DFT results

- amorphous In-Ga-Zn oxide (In:Ga:Zn = 1:3:6), Zn atom (neighbours O at 1.88, 1.94 and 2.04 Å; nearest metal Ga at 3.00 Å; 1.89 Å from the defect) with the most spin in its sphere at an O vacancy (charge +1; the missing O was bonded to 4 Zn; nearest metals Zn at 1.9 Å, Zn at 2.0 Å, Zn at 2.3 Å, Zn at 2.5 Å and Zn at 2.6 Å): HSE06 on r2SCAN geometries (remark: a learned potential made the glass; it may ionize in a larger cell; this form is never the stable one in HSE06) integrated s spin density within the atom's PAW sphere 0.042 electrons, on-site p spin magnetisation within the PAW radius 0.039 electrons, d-projected spin population within the atomic PAW sphere 0.012 electrons
- non-crystalline In-Zn oxide of metal composition In:Zn = 1:3, O atom (neighbours Zn at 2.02 Å (which has 4 O), Zn at 2.03 Å (4 O), Zn at 2.10 Å (4 O), Zn at 2.14 Å (4 O), Zn at 2.29 Å (5 O); H at 2.13 Å; 2.13 Å from the defect) at interstitial H (charge 0; as H on metal; nearest metals Zn at 1.7 Å, Zn at 2.0 Å, Zn at 2.0 Å, Zn at 2.7 Å and Zn at 3.1 Å): r²SCAN (remark: a learned potential made the glass; the structure isn't a minimum in HSE06; this form is never the stable one in HSE06) integrated s spin density within the atom's PAW sphere 0.005 electrons, on-site p spin magnetisation within the PAW radius 0.149 electrons
- amorphous-phase InGaZnO₄, In atom (neighbours O at 2.13, 2.13, 2.18, 2.21 and 2.21 Å; H at 2.44 Å; nearest metal Zn at 3.13 Å; 1.96 Å from the defect) at an O vacancy holding one H (charge 0; as H on metal; the missing O was bonded to 3 In and 1 Ga; nearest metals Ga at 1.7 Å, In at 2.0 Å, In at 2.3 Å, In at 2.5 Å and Ga at 3.4 Å): HSE06 on r2SCAN geometries (remark: a learned potential made the glass; this form is never the stable one in HSE06) integrated s spin density within the atom's PAW sphere 0.009 electrons, on-site p spin magnetisation within the PAW radius 0.005 electrons, d-projected spin population within the atomic PAW sphere 0.001 electrons
- non-crystalline In-Ga oxide of metal composition In:Ga = 1:1, In atom (neighbours O at 2.07, 2.13, 2.14 and 2.26 Å; nearest metal Ga at 2.93 Å; 1.91 Å from the defect) at an O vacancy (charge +1; the missing O was bonded to 2 In and 1 Ga; nearest metals Ga at 1.7 Å, In at 1.9 Å, In at 2.7 Å, Ga at 3.1 Å and Ga at 3.3 Å): HSE06 on r2SCAN geometries (remark: a learned potential made the glass; this form is never the stable one in HSE06) integrated s spin density within the atom's PAW sphere 0.062 electrons, on-site p spin magnetisation within the PAW radius 0.054 electrons, d-projected spin population within the atomic PAW sphere 0.013 electrons
- amorphous In-Ga-Zn oxide (In:Ga:Zn = 2:3:1), Ga atom (neighbours O at 1.82, 1.84 and 1.84 Å; nearest metal Ga at 3.16 Å; 1.8 Å from the defect) with the most spin in its sphere at an O vacancy (charge +1; the missing O was bonded to 1 In and 2 Ga; nearest metals Ga at 1.8 Å, In at 2.1 Å, Ga at 2.6 Å, Ga at 3.4 Å and Ga at 3.7 Å): r²SCAN (remark: a learned potential made the glass; this form is never the stable one in HSE06) integrated s spin density within the atom's PAW sphere 0.049 electrons, on-site p spin magnetisation within the PAW radius 0.067 electrons, d-projected spin population within the atomic PAW sphere 0.010 electrons
- amorphous In-Ga-Zn-O (In:Ga:Zn = 3:2:1), In atom (neighbours O at 2.05, 2.13, 2.17, 2.26 and 2.29 Å; nearest metal Zn at 3.09 Å; 4.66 Å from the defect) at an O vacancy (charge +1; the missing O was bonded to 3 In and 1 Ga; nearest metals In at 1.9 Å, In at 2.3 Å, In at 2.5 Å, Ga at 2.8 Å and In at 3.8 Å): LAK on r2SCAN geometries (remark: a learned potential made the glass; it may ionize in a larger cell; this form is never the stable one in HSE06) integrated s spin density within the atom's PAW sphere 0.008 electrons, on-site p spin magnetisation within the PAW radius 0.003 electrons, d-projected spin population within the atomic PAW sphere 0.000 electrons
- non-crystalline Ga-Zn oxide of metal composition Ga:Zn = 2:1, Ga atom (neighbours O at 1.85, 1.88, 1.91 and 1.97 Å; nearest metal Ga at 3.08 Å; 3.93 Å from the defect) at an O vacancy (charge +1; the missing O was bonded to 3 Ga; nearest metals Ga at 1.6 Å, Ga at 1.8 Å, Ga at 1.9 Å, Ga at 3.3 Å and Zn at 3.5 Å): r²SCAN (remark: a learned potential made the glass; it may ionize in a larger cell; this form is never the stable one in HSE06) integrated s spin density within the atom's PAW sphere 0.012 electrons, on-site p spin magnetisation within the PAW radius 0.006 electrons, d-projected spin population within the atomic PAW sphere 0.000 electrons
- amorphous In-Ga-Zn-O (In:Ga:Zn = 2:1:1), O atom (neighbours Ga at 1.80 Å (which has 3 O), Ga at 2.01 Å (5 O), In at 2.11 Å (6 O); 2.75 Å from the defect) at an O vacancy (charge +1; the missing O was bonded to 2 In and 1 Ga; nearest metals Ga at 1.8 Å, In at 2.1 Å, In at 2.4 Å, In at 2.8 Å and Ga at 3.4 Å): r²SCAN (remark: a learned potential made the glass; this form is never the stable one in HSE06) integrated s spin density within the atom's PAW sphere 0.003 electrons, on-site p spin magnetisation within the PAW radius 0.066 electrons
- amorphous In-Ga-Zn oxide (In:Ga:Zn = 1:3:2), Ga atom (neighbours O at 1.82, 1.85, 1.86 and 1.92 Å; nearest metal In at 3.01 Å; 4.53 Å from the defect) at an O vacancy (charge +1; the missing O was bonded to 2 In, 1 Ga and 1 Zn; nearest metals In at 2.0 Å, In at 2.0 Å, Ga at 2.2 Å, Zn at 2.5 Å and Zn at 3.6 Å): r²SCAN (remark: a learned potential made the glass; this form is never the stable one in HSE06) integrated s spin density within the atom's PAW sphere 0.008 electrons, on-site p spin magnetisation within the PAW radius 0.008 electrons, d-projected spin population within the atomic PAW sphere 0.001 electrons
- amorphous In-Zn oxide (In:Zn = 1:2), H atom (neighbours Zn at 1.77 Å (which has 4 O), Zn at 1.81 Å (5 O), Zn at 1.94 Å (4 O); nearest O at 2.25 and 2.30 Å) with the most spin in its sphere at interstitial H (charge 0; as H on metal; nearest metals Zn at 1.8 Å, Zn at 1.8 Å, Zn at 1.9 Å, Zn at 2.8 Å and In at 3.2 Å): r²SCAN (remark: a learned potential made the glass; this form is never the stable one in HSE06) integrated s spin density within the atom's PAW sphere 0.187 electrons
- amorphous In-Ga-Zn-O (In:Ga:Zn = 1:2:1), O atom (neighbours In at 2.09 Å (which has 4 O), In at 2.11 Å (5 O), Zn at 2.16 Å (4 O), In at 2.25 Å (6 O); 3.73 Å from the defect) at an O vacancy holding one H (charge 0; as H on metal; the missing O was bonded to 1 In and 2 Zn; nearest metals Zn at 1.8 Å, Zn at 1.8 Å, In at 2.6 Å, Ga at 3.3 Å and Ga at 3.7 Å): LAK on r2SCAN geometries (remark: a learned potential made the glass; this form is never the stable one in HSE06) integrated s spin density within the atom's PAW sphere 0.006 electrons, on-site p spin magnetisation within the PAW radius 0.066 electrons
- amorphous In-Ga-Zn-O (In:Ga:Zn = 3:1:2), O atom (neighbours Zn at 1.97 Å (which has 4 O), Zn at 2.02 Å (5 O), In at 2.13 Å (3 O), Ga at 2.13 Å (5 O); 3.03 Å from the defect) at an O vacancy (charge +1; the missing O was bonded to 1 In, 2 Ga and 1 Zn; nearest metals In at 1.8 Å, Ga at 2.1 Å, Zn at 2.1 Å, Ga at 2.2 Å and In at 3.8 Å): LAK on r2SCAN geometries (remark: a learned potential made the glass; it may ionize in a larger cell; this form is never the stable one in HSE06) integrated s spin density within the atom's PAW sphere 0.005 electrons, on-site p spin magnetisation within the PAW radius 0.055 electrons
- amorphous-phase Ga₂O₃, Ga atom (neighbours O at 1.89, 1.91, 1.92, 1.97 and 2.07 Å; nearest metal Ga at 2.86 Å; 4.48 Å from the defect) at an O vacancy (charge +1; the missing O was bonded to 3 Ga; nearest metals Ga at 1.8 Å, Ga at 2.1 Å, Ga at 3.0 Å, Ga at 3.2 Å and Ga at 3.3 Å): LAK on r2SCAN geometries (remark: a learned potential made the glass; this form is never the stable one in HSE06) integrated s spin density within the atom's PAW sphere 0.001 electrons, on-site p spin magnetisation within the PAW radius 0.001 electrons, d-projected spin population within the atomic PAW sphere 0.000 electrons
- non-crystalline Ga-Zn oxide of metal composition Ga:Zn = 5:1, Ga atom (neighbours O at 1.82, 1.83, 1.84 and 1.87 Å; nearest metal Ga at 3.08 Å; 4.81 Å from the defect) at an O vacancy (charge +1; the missing O was bonded to 2 Ga and 1 Zn; nearest metals Ga at 1.8 Å, Zn at 2.0 Å, Ga at 2.7 Å, Ga at 3.2 Å and Ga at 3.7 Å): LAK on r2SCAN geometries (remark: a learned potential made the glass; this form is never the stable one in HSE06) integrated s spin density within the atom's PAW sphere 0.003 electrons, on-site p spin magnetisation within the PAW radius 0.002 electrons, d-projected spin population within the atomic PAW sphere 0.001 electrons
- amorphous In-Ga-Zn-O (In:Ga:Zn = 5:1:6), O atom (neighbours In at 2.05 Å (which has 3 O), In at 2.08 Å (5 O), In at 2.22 Å (6 O); 3.63 Å from the defect) at an O vacancy (charge +1; the missing O was bonded to 2 In and 2 Zn; nearest metals In at 2.0 Å, Zn at 2.1 Å, In at 2.2 Å, Zn at 2.6 Å and Ga at 3.6 Å): r²SCAN (remark: a learned potential made the glass; this form is never the stable one in HSE06) integrated s spin density within the atom's PAW sphere 0.004 electrons, on-site p spin magnetisation within the PAW radius 0.063 electrons
- amorphous In-Ga-Zn-O (In:Ga:Zn = 2:1:2), In atom (neighbours O at 2.05, 2.16, 2.16, 2.18 and 2.39 Å; nearest metal Zn at 3.05 Å; 2.12 Å from the defect) at an O vacancy (charge +1; the missing O was bonded to 2 In and 1 Ga; nearest metals In at 1.7 Å, In at 2.1 Å, Ga at 2.1 Å, Ga at 3.2 Å and Zn at 3.4 Å): LAK on r2SCAN geometries (remark: a learned potential made the glass; it may ionize in a larger cell; this form is never the stable one in HSE06) integrated s spin density within the atom's PAW sphere 0.027 electrons, on-site p spin magnetisation within the PAW radius 0.031 electrons, d-projected spin population within the atomic PAW sphere 0.012 electrons
- non-crystalline In-Ga oxide of metal composition In:Ga = 1:2, Ga atom (neighbours O at 1.79, 1.84 and 1.91 Å; nearest metal Ga at 2.85 Å; 1.88 Å from the defect) with the most spin in its sphere at an O vacancy (charge +1; the missing O was bonded to 2 Ga; nearest metals Ga at 1.7 Å, Ga at 1.9 Å, Ga at 2.6 Å, In at 3.3 Å and In at 3.6 Å): LAK on r2SCAN geometries (remark: a learned potential made the glass; this form is never the stable one in HSE06) integrated s spin density within the atom's PAW sphere 0.061 electrons, on-site p spin magnetisation within the PAW radius 0.093 electrons, d-projected spin population within the atomic PAW sphere 0.011 electrons
- amorphous Ga-Zn oxide (Ga:Zn = 1:1), Ga atom (neighbours O at 1.82, 1.83, 1.84 and 1.88 Å; nearest metal Zn at 2.99 Å; 4.72 Å from the defect) at an O vacancy (charge +1; the missing O was bonded to 3 Ga; nearest metals Ga at 1.8 Å, Ga at 2.0 Å, Ga at 2.1 Å, Zn at 3.3 Å and Zn at 3.6 Å): r²SCAN (remark: a learned potential made the glass; this form is never the stable one in HSE06) integrated s spin density within the atom's PAW sphere 0.004 electrons, on-site p spin magnetisation within the PAW radius 0.003 electrons, d-projected spin population within the atomic PAW sphere 0.001 electrons
- amorphous In-Ga-Zn-O (In:Ga:Zn = 1:1:2), Zn atom (neighbours O at 1.93, 1.95, 1.95 and 2.12 Å; H at 1.96 Å; nearest metal Zn at 2.98 Å; 1.96 Å from the defect) at interstitial H (charge 0; as H on metal; nearest metals Zn at 1.7 Å, Zn at 2.0 Å, Ga at 2.6 Å, Ga at 3.3 Å and In at 3.3 Å): r²SCAN (remark: a learned potential made the glass; the structure isn't a minimum in HSE06; this form is never the stable one in HSE06) integrated s spin density within the atom's PAW sphere -0.008 electrons, on-site p spin magnetisation within the PAW radius -0.005 electrons, d-projected spin population within the atomic PAW sphere 0.039 electrons
- non-crystalline Ga-Zn oxide of metal composition Ga:Zn = 1:5, Ga atom (neighbours O at 1.80, 1.83, 1.84 and 1.89 Å; nearest metal Zn at 2.69 Å; 7.51 Å from the defect) at an O vacancy holding one H (charge 0; as H on metal; the missing O was bonded to 1 Ga and 3 Zn; nearest metals Ga at 1.7 Å, Zn at 2.2 Å, Zn at 2.3 Å, Zn at 2.7 Å and Zn at 3.3 Å): r²SCAN (remark: a learned potential made the glass; it may ionize in a larger cell; this form is never the stable one in HSE06) integrated s spin density within the atom's PAW sphere 0.003 electrons, on-site p spin magnetisation within the PAW radius 0.003 electrons, d-projected spin population within the atomic PAW sphere 0.000 electrons